Simulation summary

crystal & space group & method & remark & E$_{onset}$ (direct absorption, α = 1/μm) [eV] & theoretical optical absorption onset relative to E$_g$ [eV] & E$_{onset}$ (direct absorption, α = 10/μm) [eV] & optical absorption coefficient for vertical transitions at a wavelength of 589 nm [per μm] & theoretical maximum power conversion efficiency of a 0.5 μm thick solar cell from direct absorption [%] \\
\hline
Cs$_2$Pb(SeO$_3$)$_2$ & R$\bar{3}$m & r2SCAN shifted to the HSE06 gap+SOC & - & 4.47 & 0.51 & 4.62 & 0.00 & 0.0 \\
Li$_2$NpF$_8$ & I4/mmm & r2SCAN shifted to the HSE06 gap & - & 4.47 & 1.31 & 4.73 & 0.00 & 0.6 \\
CuN$_2$F$_2$ & C2/m & r2SCAN+rVV10 shifted to the HSE06 gap & - & 4.98 & 0.04 & 5.93 & 0.00 & 0.0 \\
C$_4$H$_4$O$_4$Pb & P2$_1$/c & r2SCAN shifted to the HSE06 gap+SOC & - & 4.64 & 0.21 & 5.00 & 0.00 & 0.0 \\
TlH$_2$Br$_3$ & C2/c & r2SCAN shifted to the HSE06 gap+SOC & - & 4.41 & 0.11 & 4.49 & 0.00 & 0.0 \\
C$_{10}$H$_{12}$IN$_3$O$_6$S & P2$_1$/m & r2SCAN+rVV10 shifted to the HSE06 gap & - & 3.08 & 0.04 & 3.15 & 0.00 & 3.8 \\
Bi$_6$MgO$_4$(PO$_4$)$_4$ & P$\bar{1}$ & r2SCAN shifted to the HSE06 gap & - & 4.90 & 0.15 & 5.22 & 0.00 & 0.0 \\
C$_2$H$_6$MnO$_6$S & Fddd & r2SCAN+U+rVV10 shifted to the HSE06 gap & - & 6.62 & 0.19 & 7.74 & 0.00 & 0.0 \\
K2NaI3 & Immm & r2SCAN shifted to the HSE06 gap+SOC & - & 4.54 & 0.04 & 5.64 & 0.00 & 0.0 \\
C$_8$H$_{14}$N$_4$O$_6$P$_2$ & P$\bar{1}$ & r2SCAN+rVV10 shifted to the HSE06 gap & - & 4.06 & 0.01 & 4.41 & 0.00 & 0.0 \\
RbCrSnCl6 & #149 & r2SCAN+U+rVV10 shifted to the HSE06 gap & - & 2.82 & 0.08 & 4.14 & 0.00 & 1.9 \\
C$_6$H$_{18}$I$_4$N$_2$Pb & P2$_1$/c & r2SCAN+rVV10 shifted to the HSE06 gap & - & 2.81 & 0.01 & 3.43 & 0.00 & 6.6 \\
S$_2$O$_5$F$_2$ & P$\bar{4}$2$_1$c & r2SCAN+rVV10 shifted to the HSE06 gap & - & 8.68 & 0.61 & 9.17 & 0.00 & 0.0 \\
GaSeCl & Pnnm & r2SCAN+rVV10 shifted to the HSE06 gap & - & 3.75 & 0.03 & 4.26 & 0.00 & 0.4 \\
NaGaTeS & I212121 & r2SCAN+rVV10 shifted to the HSE06 gap & - & 3.14 & 0.13 & 3.76 & 0.00 & 3.3 \\
RbK2Pb2F7 & C2/m & r2SCAN shifted to the HSE06 gap & - & 5.72 & 0.72 & 5.77 & 0.00 & 0.0 \\
ZrTiO4 & P1 & r2SCAN shifted to the HSE06 gap & - & 4.58 & 0.17 & 4.88 & 0.00 & 0.0 \\
Sr$_2$TeBrCl & C2/m & r2SCAN+rVV10 shifted to the HSE06 gap & - & 3.94 & 0.22 & 4.18 & 0.00 & 0.1 \\
MnN$_2$Br$_2$ & C2/m & r2SCAN+rVV10 shifted to the HSE06 gap & - & 4.72 & 0.05 & 5.15 & 0.00 & 0.0 \\
K$_2$Na$_4$Be$_2$O$_5$ & P4$_2$/mnm & r2SCAN shifted to the HSE06 gap & - & 4.63 & 0.48 & 5.77 & 0.00 & 0.0 \\
In5Cl9 & R-3c & r2SCAN+rVV10 shifted to the HSE06 gap & - & 3.95 & 0.27 & 4.37 & 0.00 & 0.1 \\
Cu$_2$C$_3$N$_3$H$_5$I$_2$ & P$\bar{1}$ & r2SCAN+rVV10 shifted to the HSE06 gap & - & 3.37 & 0.06 & 4.36 & 0.00 & 1.8 \\
CsBaTmCl$_6$ & P$\bar{3}$1c & r2SCAN+rVV10 shifted to the HSE06 gap & 4f levels left out & 6.99 & 0.17 & 7.15 & 0.00 & 0.0 \\
Tl$_2$SrMnCl$_6$ & R$\bar{3}$ & r2SCAN+U+rVV10 shifted to the HSE06 gap & - & 5.19 & 0.18 & 5.51 & 0.00 & 0.0 \\
Sr$_4$OI$_6$ & P6$_3$mc & r2SCAN+rVV10 shifted to the HSE06 gap & - & 4.91 & 0.12 & 5.30 & 0.00 & 0.0 \\
KIn2PuCl6 & R3 & r2SCAN+rVV10 shifted to the HSE06 gap & - & 4.69 & 1.22 & 6.09 & 0.00 & 0.1 \\
RbLiSiF$_6$ & P312 & r2SCAN shifted to the HSE06 gap & - & 9.87 & 0.55 & 10.56 & 0.00 & 0.0 \\
RbMnScF$_6$ & P312 & r2SCAN+U shifted to the HSE06 gap & - & 6.01 & 0.39 & 9.15 & 0.00 & 0.0 \\
C$_8$H$_{14}$CdCl$_2$N$_6$O$_2$ & P$\bar{1}$ & r2SCAN+rVV10 shifted to the HSE06 gap & - & 5.54 & 0.18 & 5.65 & 0.00 & 0.0 \\
LaPd$_2$F$_{11}$ & I4/mcm & r2SCAN shifted to the HSE06 gap & - & 3.69 & 0.18 & 3.76 & 0.00 & 0.6 \\
monoclinic Cs$_2$CdI$_4$ & P2$_1$/m & r2SCAN+rVV10 shifted to the HSE06 gap & - & 3.83 & 0.06 & 4.45 & 0.00 & 0.2 \\
K2NaAg3(CN)6 & P-31m & r2SCAN shifted to the HSE06 gap & - & 3.67 & 0.00 & 3.80 & 0.00 & 0.6 \\